Simulation summary

Compound & System & Functional & Remark & Bond length Cu-H [Å] & Bond length Cu-O [Å] \\
\hline
Cu₂O(111) (clean surface) & surface Cu atom (bonded to H and O; 0.9 Å below the adsorbate-free surface's top heavy atom) beside reacted SiH2(NEt2)2 (split into C8H21N2Si (on Cu and O) and H (on Cu)), at a coverage of 0.81/nm² & r2SCAN+rVV10 & another termination may be more stable; the surface is metastable, as it has a lower form; includes a rearrangement of the slab; other products may be lower & 1.63 & 1.90 \\